solid Cu(S2CNMe2)2, C2/c molecular crystal with 4 formula units in the primitive unit cell
functional: rev-vdW-DF2
remark: this method missed its lab check on differences between like compounds; melting and decomposition are ignored; this method overstates metal-organics' vapor pressures, on average over tenfold; a very soft mode may overstate the entropy and pressure; this functional's sublimation energies depend on the pseudopotentials
log10 VP (Pa, 175 °C): 0.3

solid Tm(C2H12B2N)3(thf) (C2H12B2N has SMILES [BH3-][N+]([BH3-])(C)C), P21/c molecular crystal with 4 formula units in the primitive unit cell
functional: r2SCAN+rVV10//rev-vdW-DF2
remark: the same calculation in rev-vdW-DF2 missed its lab check on differences between like compounds; melting and decomposition are ignored
log10 VP (Pa, 25 °C): -8.4
log10 VP (Pa, 200 °C): 1.2
log10 VP (Pa, 250 °C): 2.8
log10 VP (Pa, 300 °C): 4.1
equilibrium sublimation temperature at p = 1 Torr: 500 K

solid Fe(C5Me5)(C4H4N) (C4H4N has SMILES c1cc[n-]c1), molecular solid, space group P21/c, 4 f.u. per primitive cell, ordered approximation to the disordered crystal
functional: r2SCAN+rVV10//rev-vdW-DF2
remark: the same calculation in rev-vdW-DF2 missed its lab check on differences between like compounds; melting and decomposition are ignored
log10 VP (Pa, 25 °C): -1.4
log10 VP (Pa, 50 °C): 0.0
log10 VP (Pa, 100 °C): 2.1
log10 VP (Pa, 150 °C): 3.7
equilibrium sublimation temperature at p = 1 Torr: 374 K

ZnBr2 (solid), network structure, space group I41/acd, Z_prim = 16
functional: PBE0-D4//rev-vdW-DF2
remark: the same calculation in rev-vdW-DF2 missed its lab check on differences between like compounds; melting and decomposition are ignored
log10 VP (Pa, 25 °C): -11.4
log10 VP (Pa, 250 °C): -0.7
log10 VP (Pa, 300 °C): 0.5
log10 VP (Pa, 350 °C): 1.6
equilibrium sublimation temperature at p = 1 Torr: 655 K

solid Fe(C14H8F6) (C14H8F6 has SMILES FC1(F)C(F)(F)C(F)([c-]2cccc2)C1(F)[c-]1cccc1), P21/c molecular crystal with 4 formula units in the primitive unit cell
functional: rev-vdW-DF2
remark: this method missed its lab check on differences between like compounds; melting and decomposition are ignored; this method overstates metal-organics' vapor pressures, on average over tenfold; this functional's sublimation energies depend on the pseudopotentials
log10 VP (Pa, 25 °C): -1.4
log10 VP (Pa, 50 °C): -0.1
log10 VP (Pa, 100 °C): 2.0
log10 VP (Pa, 150 °C): 3.6
equilibrium sublimation temperature at p = 1 Torr: 376 K

solid BiBr3, layered structure, space group C2/m, 2 formula units per primitive cell
functional: r2SCAN-D4//rev-vdW-DF2
remark: the same calculation in rev-vdW-DF2 missed its lab check on differences between like compounds; melting and decomposition are ignored
log10 VP (Pa, 25 °C): -6.7
log10 VP (Pa, 250 °C): 2.3
log10 VP (Pa, 300 °C): 3.3
log10 VP (Pa, 350 °C): 4.2
equilibrium sublimation temperature at p = 1 Torr: 514 K

solid Ho(O2CtBu)3, chain structure, space group P63/m, an ordered model of a disordered crystal
functional: PBE0-D4//rev-vdW-DF2
remark: the same calculation in rev-vdW-DF2 missed its lab check on differences between like compounds; melting and decomposition are ignored; this method overstates metal-organics' vapor pressures, on average over tenfold; the volume may be wrong, to judge by measurements; a very soft mode may overstate the entropy and pressure
log10 VP (Pa, 25 °C): -21.1
log10 VP (Pa, 375 °C): 1.5
log10 VP (Pa, 425 °C): 2.8
log10 VP (Pa, 475 °C): 4.0
equilibrium sublimation temperature at p = 1 Torr: 671 K

solid C18H45B3N6 (SMILES CC(C)N(B1NB(N(C(C)C)C(C)C)NB(N(C(C)C)C(C)C)N1)C(C)C), molecular crystal, C1c1, 2 formula units per primitive cell
functional: rev-vdW-DF2
remark: this method missed its lab check on differences between like compounds; melting and decomposition are ignored; this functional's sublimation energies depend on the pseudopotentials
log10 VP (Pa, 25 °C): -6.1
log10 VP (Pa, 125 °C): 0.0
log10 VP (Pa, 175 °C): 2.0
log10 VP (Pa, 225 °C): 3.6
equilibrium sublimation temperature at p = 1 Torr: 452 K

solid Cu(C5H2F7N2)2 (C5H2F7N2 has SMILES N=C(C(F)=C([NH-])C(F)(F)F)C(F)(F)F), P-1 molecular crystal with 4 formula units in the primitive unit cell
functional: r2SCAN-D4//rev-vdW-DF2
remark: the same calculation in rev-vdW-DF2 missed its lab check on differences between like compounds; melting and decomposition are ignored; this method overstates metal-organics' vapor pressures, on average over tenfold
log10 VP (Pa, 25 °C): -3.3
log10 VP (Pa, 50 °C): -1.7
log10 VP (Pa, 100 °C): 0.9
log10 VP (Pa, 150 °C): 2.8
equilibrium sublimation temperature at p = 1 Torr: 404 K

solid Fe2(C2H4OSe2)(CO)6 (C2H4OSe2 has SMILES [Se-]COC[Se-]), molecular crystal, space group P21, 2 formula units per primitive cell, an ordered model of a disordered crystal
functional: r2SCAN-D4//rev-vdW-DF2
remark: the same calculation in rev-vdW-DF2 missed its lab check on differences between like compounds; melting and decomposition are ignored; this method overstates metal-organics' vapor pressures, on average over tenfold
log10 VP (Pa, 25 °C): -0.2
log10 VP (Pa, 75 °C): 2.3
log10 VP (Pa, 125 °C): 4.1
equilibrium sublimation temperature at p = 1 Torr: 345 K

HgI2 (solid), layered form in space group P42/nmc, primitive cell containing 8 formula units
functional: PBE0-D4//rev-vdW-DF2
remark: the same calculation in rev-vdW-DF2 missed its lab check on differences between like compounds; melting and decomposition are ignored
log10 VP (Pa, 25 °C): -4.0
log10 VP (Pa, 100 °C): -0.6
log10 VP (Pa, 150 °C): 1.0
log10 VP (Pa, 200 °C): 2.2
equilibrium sublimation temperature at p = 1 Torr: 470 K

solid In2(C8H18As)2(Et)4 (C8H18As has SMILES CC(C)(C)[As-]C(C)(C)C), P2/c molecular crystal with 2 formula units in the primitive unit cell
functional: r2SCAN+rVV10//rev-vdW-DF2
remark: the same calculation in rev-vdW-DF2 missed its lab check on differences between like compounds; melting and decomposition are ignored
log10 VP (Pa, 25 °C): -9.1
log10 VP (Pa, 150 °C): -0.9
log10 VP (Pa, 200 °C): 1.1
log10 VP (Pa, 250 °C): 2.8
equilibrium sublimation temperature at p = 1 Torr: 502 K

solid Pd(C8H11O2)2 (C8H11O2 has SMILES CC(=O)C1=C([O-])CCCC1), molecular crystal, space group Pbca, Z = 4
functional: PBE0-D4//rev-vdW-DF2
remark: the same calculation in rev-vdW-DF2 missed its lab check on differences between like compounds; melting and decomposition are ignored; this method overstates metal-organics' vapor pressures, on average over tenfold
log10 VP (Pa, 25 °C): -7.8
log10 VP (Pa, 225 °C): 2.4
log10 VP (Pa, 275 °C): 3.8
log10 VP (Pa, 325 °C): 4.9
equilibrium sublimation temperature at p = 1 Torr: 489 K

solid Ti(C4H10Se)2Cl4 (C4H10Se has SMILES CC[Se]CC), P21/c molecular crystal with 4 formula units in the primitive unit cell
functional: r2SCAN+rVV10//rev-vdW-DF2
remark: the same calculation in rev-vdW-DF2 missed its lab check on differences between like compounds; melting and decomposition are ignored
log10 VP (Pa, 25 °C): -5.7
log10 VP (Pa, 125 °C): 0.1
log10 VP (Pa, 175 °C): 2.0
log10 VP (Pa, 225 °C): 3.5
equilibrium sublimation temperature at p = 1 Torr: 453 K

solid Ga2(C4H11OSi)2(CH2SiMe3)4 (C4H11OSi has SMILES C[Si](C)(C)C[O-], CH2SiMe3 has SMILES C[Si](C)(C)[CH2-]), P-1 molecular crystal with 2 formula units in the primitive unit cell
functional: rev-vdW-DF2
remark: this method missed its lab check on differences between like compounds; melting and decomposition are ignored; this method overstates metal-organics' vapor pressures, on average over tenfold; this functional's sublimation energies depend on the pseudopotentials
log10 VP (Pa, 25 °C): -8.2
log10 VP (Pa, 150 °C): 0.3
log10 VP (Pa, 200 °C): 2.5
log10 VP (Pa, 250 °C): 4.2
equilibrium sublimation temperature at p = 1 Torr: 464 K

solid Pt(cod)(Me)Br, molecular crystal, P212121, Z = 4 (primitive cell)
functional: rev-vdW-DF2
remark: this method missed its lab check on differences between like compounds; melting and decomposition are ignored; this method overstates metal-organics' vapor pressures, on average over tenfold; this functional's sublimation energies depend on the pseudopotentials
log10 VP (Pa, 25 °C): -3.9
log10 VP (Pa, 125 °C): 0.9
log10 VP (Pa, 175 °C): 2.5
log10 VP (Pa, 225 °C): 3.7
equilibrium sublimation temperature at p = 1 Torr: 437 K

solid Cr(C11H14)(CO)3 (C11H14 has SMILES CC1Cc2ccccc2C1C), molecular crystal, P212121, Z = 4 (primitive cell)
functional: rev-vdW-DF2
remark: this method missed its lab check on differences between like compounds; melting and decomposition are ignored; this method overstates metal-organics' vapor pressures, on average over tenfold; this functional's sublimation energies depend on the pseudopotentials
log10 VP (Pa, 25 °C): -2.0
log10 VP (Pa, 50 °C): -0.5
log10 VP (Pa, 100 °C): 1.8
log10 VP (Pa, 150 °C): 3.5
equilibrium sublimation temperature at p = 1 Torr: 382 K

solid Cr(py)(CO)3, P21/c molecular crystal with 4 formula units in the primitive unit cell
functional: r2SCAN-D4//rev-vdW-DF2
remark: the same calculation in rev-vdW-DF2 missed its lab check on differences between like compounds; melting and decomposition are ignored; this method overstates metal-organics' vapor pressures, on average over tenfold
log10 VP (Pa, 25 °C): -0.5
log10 VP (Pa, 75 °C): 1.8
log10 VP (Pa, 125 °C): 3.6
equilibrium sublimation temperature at p = 1 Torr: 356 K

solid Cu2(C7H12N3)2 (C7H12N3 has SMILES C1CN=C2[N-]CCCN2C1), P21/c molecular crystal with 2 formula units in the primitive unit cell
functional: r2SCAN+rVV10//rev-vdW-DF2
remark: the same calculation in rev-vdW-DF2 missed its lab check on differences between like compounds; melting and decomposition are ignored
log10 VP (Pa, 300 °C): 0.4

solid Pb(C14H23)2 (C14H23 has SMILES CC(C)c1cc(C(C)C)c(C(C)C)[cH-]1), molecular solid, P-1, 1 f.u. per primitive cell
functional: PBE0-D4//rev-vdW-DF2
remark: the same calculation in rev-vdW-DF2 missed its lab check on differences between like compounds; melting and decomposition are ignored; this method overstates metal-organics' vapor pressures, on average over tenfold; a very soft mode may overstate the entropy and pressure
log10 VP (Pa, 25 °C): -1.3
log10 VP (Pa, 125 °C): 4.2
log10 VP (Pa, 175 °C): 6.0
log10 VP (Pa, 225 °C): 7.4
equilibrium sublimation temperature at p = 1 Torr: 353 K

solid In2(C5H9O2)2(C4H9)4 (C5H9O2 has SMILES [O-]CC1CCCO1, C4H9 has SMILES [CH2-]C(C)C), molecular crystal (hypothetical), prototype: Al analogue, space group: P-1, f.u. per primitive cell: 1
functional: r2SCAN+rVV10//rev-vdW-DF2
remark: the same calculation in rev-vdW-DF2 missed its lab check on differences between like compounds; melting and decomposition are ignored
log10 VP (Pa, 25 °C): -9.6
log10 VP (Pa, 150 °C): -0.7
log10 VP (Pa, 200 °C): 1.5
log10 VP (Pa, 250 °C): 3.3
equilibrium sublimation temperature at p = 1 Torr: 490 K

solid Bi(C3HF6O)3(py)2 (C3HF6O has SMILES [O-]C(C(F)(F)F)C(F)(F)F), molecular crystal, P32, Z = 3 (primitive cell)
functional: r2SCAN-D4//rev-vdW-DF2
remark: the same calculation in rev-vdW-DF2 missed its lab check on differences between like compounds; melting and decomposition are ignored; this method overstates metal-organics' vapor pressures, on average over tenfold; a very soft mode may overstate the entropy and pressure
log10 VP (Pa, 25 °C): -5.7
log10 VP (Pa, 125 °C): 0.9
log10 VP (Pa, 175 °C): 3.0
log10 VP (Pa, 225 °C): 4.7
equilibrium sublimation temperature at p = 1 Torr: 426 K

solid Mg(C5Me5)(C2H12B2N)(thf) (C2H12B2N has SMILES [BH3-][N+]([BH3-])(C)C), P21/c molecular crystal with 4 formula units in the primitive unit cell
functional: r2SCAN+rVV10//rev-vdW-DF2
remark: the same calculation in rev-vdW-DF2 missed its lab check on differences between like compounds; melting and decomposition are ignored
log10 VP (Pa, 25 °C): -5.6
log10 VP (Pa, 125 °C): 0.2
log10 VP (Pa, 175 °C): 2.2
log10 VP (Pa, 225 °C): 3.7
equilibrium sublimation temperature at p = 1 Torr: 447 K

solid Al2Mg(acac)4(OiPr)4, molecular crystal, space group Ccce, 2 formula units per primitive cell
functional: r2SCAN+rVV10//rev-vdW-DF2
remark: the same calculation in rev-vdW-DF2 missed its lab check on differences between like compounds; melting and decomposition are ignored
log10 VP (Pa, 25 °C): -13.0
log10 VP (Pa, 200 °C): -0.5
log10 VP (Pa, 250 °C): 1.6
log10 VP (Pa, 300 °C): 3.2
equilibrium sublimation temperature at p = 1 Torr: 539 K

solid Re(C5HMe4)O3 (C5HMe4 has SMILES Cc1c(C)c(C)[cH-]c1C), molecular crystal, space group P21/c
functional: rev-vdW-DF2
remark: this method missed its lab check on differences between like compounds; melting and decomposition are ignored; this method overstates metal-organics' vapor pressures, on average over tenfold; this functional's sublimation energies depend on the pseudopotentials
log10 VP (Pa, 25 °C): -4.6
log10 VP (Pa, 125 °C): 0.7
log10 VP (Pa, 175 °C): 2.4
log10 VP (Pa, 225 °C): 3.8
equilibrium sublimation temperature at p = 1 Torr: 439 K

solid Ru(C5Me5)(C5H7N2) (C5H7N2 has SMILES Cc1cc(C)[n-]n1), molecular crystal, P212121, Z = 4 (primitive cell)
functional: PBE0-D4//rev-vdW-DF2
remark: the same calculation in rev-vdW-DF2 missed its lab check on differences between like compounds; melting and decomposition are ignored; this method overstates metal-organics' vapor pressures, on average over tenfold
log10 VP (Pa, 25 °C): -0.4

solid Al2(C11H23NO3)2(Me)2 (C11H23NO3 has SMILES COCCN(CC(C)(C)[O-])CC(C)(C)[O-]), molecular solid, P-1, 1 f.u. per primitive cell
functional: r2SCAN-D4//rev-vdW-DF2
remark: the same calculation in rev-vdW-DF2 missed its lab check on differences between like compounds; melting and decomposition are ignored; this method overstates metal-organics' vapor pressures, on average over tenfold
log10 VP (Pa, 25 °C): -8.4
log10 VP (Pa, 200 °C): 2.3
log10 VP (Pa, 250 °C): 4.0
log10 VP (Pa, 300 °C): 5.5
equilibrium sublimation temperature at p = 1 Torr: 468 K